r2SCAN+rVV10 predicts that Hg1 Se4 Si1 Tl2 (I-42m) has a net magnetic moment μ of 0.00 μ_B/atom. r²SCAN predicts that ZnAl2Zr7N11 (Pm) has a density of 5.86 g/cm3, a cohesive energy per atom of 6.46 eV atom⁻¹ and a density of states at the Fermi level of 0.148 per eV per atom. Boltzmann equation in PET-OMat, on a structure that the potential relaxed and DFT didn't gives O6 Sr1 Th1 V2 (P21/m) (temperature: 300) an average lattice thermal conductivity at 300 K from the Boltzmann transport equation with a machine-learned potential of 4.13 W/m·K, a highest principal lattice thermal conductivity at 300 K from the Peierls–Boltzmann equation with a machine-learned force field of 5.12 W/m·K, a LTC in the most thermally resistive direction at 300 K from the phonon Boltzmann equation with MLIP force constants of 3.17 W/m·K, a ratio of maximum to minimum directional lattice thermal conductivity at 300 K from the Boltzmann transport equation with a machine learning interatomic potential of 1.62, an average isotopically pure lattice thermal conductivity at 300 K (BTE, machine-learning potential) of 4.13 W/m·K and a MLIP-BTE average phonon linewidth normalized by frequency at 300 K of 2.35 %. rev-vdW-DF2 gives Sb4 Se3 (R-3m) a net magnetic moment μ of 0.00 μ_B/atom. HSE06 predicts that lead monotelluride (P63/mmc) has a theoretical smallest valence-to-conduction band separation at the same k-point of 0.80 eV. Experiment gives PbTe (rocksalt, Fm-3m) a smallest direct gap of 0.32 eV (300 K, direct). r2SCAN+rVV10 predicts that Cs5InPb8 (R-3m) has a cell volume per atom of 42.6 Å³/atom. r²SCAN gives a (213)-oriented surface of Al1 B2 Fe5 (I4/mcm) a surface energy per unit area of 2.26 J/m². r²SCAN gives Zr2Te (Pnma) a G of 53 GPa and a Young's modulus of 137 GPa.